Q: What does r²SCAN give for Rb2AlHF4 (space group P4/mmm)?
A: The formation energy is -2.9 eV/atom.

Task: estimate the r²SCAN result for rhombohedral La2Ni15Ag2 (space group R-3m, No. 166).
Answer: formation energy -0.1 eV/atom

Task: estimate the r2SCAN+rVV10 result for BaPt2Sb (space group R-3m).
Answer: formation energy -0.8 eV/atom

Q: What does r2SCAN+rVV10 give for monoclinic SmDyNBrCl2 (space group C2/m, No. 12)?
A: The formation energy is -2.4 eV/atom.

Q: What does r²SCAN give for hexagonal Li3Ir2H9 (space group P6_3/mmc, No. 194)?
A: The formation energy is -0.4 eV/atom.

Q: What does r2SCAN+rVV10 give for monoclinic K2MgThTe4 (space group P2/m, No. 10)?
A: The formation energy is -1.3 eV/atom.

Task: estimate the r²SCAN result for monoclinic Zr5Co2 (space group C2/c, No. 15).
Answer: formation energy -0.1 eV/atom

Q: What does r²SCAN give for monoclinic Ba8PdAu2Zn (space group P2/m, No. 10)?
A: The formation energy is -0.4 eV/atom.

Task: estimate the r²SCAN result for Ni3Ir3Ga2 (space group Pmmm).
Answer: formation energy -0.2 eV/atom

Q: What does r²SCAN give for CrFe3Al2 (space group Cmmm)?
A: The formation energy is 0.0 eV/atom.

Q: What does r²SCAN give for tetragonal La2MgAu3Al4 (space group P-4m2, No. 115)?
A: The formation energy is -0.7 eV/atom.

Task: estimate the r²SCAN result for tetragonal Sc2Rh5SnSi2 (space group P4/mbm, No. 127).
Answer: formation energy -1.0 eV/atom